Calculated properties

## Ga₃IrBa₂ (#194)
r²SCAN results
states at Fermi level with spin-orbit coupling: 0.59 per eV per atom

## PuGe₃ (#221)
r²SCAN results
states at Fermi level with spin-orbit coupling: 0.84 per eV per atom

## AuSc (#11)
r²SCAN results
states at Fermi level with spin-orbit coupling: 0.67 per eV per atom

## AuCuNbTi (#99)
r²SCAN results
states at Fermi level with spin-orbit coupling: 0.58 per eV per atom

## BiSc₆As₃P₂ (#12)
r²SCAN results
states at Fermi level with spin-orbit coupling: 0.13 per eV per atom

## AuAgHf₂ (#51)
r²SCAN results
states at Fermi level with spin-orbit coupling: 0.45 per eV per atom

## IrCo₄Sc₅ (#123)
r²SCAN results
states at Fermi level with spin-orbit coupling: 0.25 per eV per atom
cohesive energy with spin-orbit coupling: 4.96 eV/atom

## ZrCu4Au (F-43m)
r²SCAN results
states at Fermi level with spin-orbit coupling: 0.62 per eV per atom

## Al₁₅Au₃Cu₂La₅ (#107)
r²SCAN results
states at Fermi level with spin-orbit coupling: 0.25 per eV per atom

## SnAu (#11)
r²SCAN results
states at Fermi level with spin-orbit coupling: 0.41 per eV per atom

## AlAu₂Ca (#166)
r²SCAN results
states at Fermi level with spin-orbit coupling: 0.43 per eV per atom

## PtZr₆P₂ (#189)
r²SCAN results
states at Fermi level with spin-orbit coupling: 0.64 per eV per atom
cohesive energy with spin-orbit coupling: 6.07 eV/atom

## SnIn₃Sc₄ (#25)
r²SCAN results
states at Fermi level with spin-orbit coupling: 0.85 per eV per atom

## CuIrZr (#63)
r²SCAN results
states at Fermi level with spin-orbit coupling: 0.59 per eV per atom
cohesive energy with spin-orbit coupling: 5.93 eV/atom

## Ru₅Hf₃B₂ (#127)
r²SCAN results
states at Fermi level with spin-orbit coupling: 0.59 per eV per atom
cohesive energy with spin-orbit coupling: 6.83 eV/atom

## Laves phase Fe₃U₂Ge (#194)
r²SCAN results
states at Fermi level with spin-orbit coupling: 1.12 per eV per atom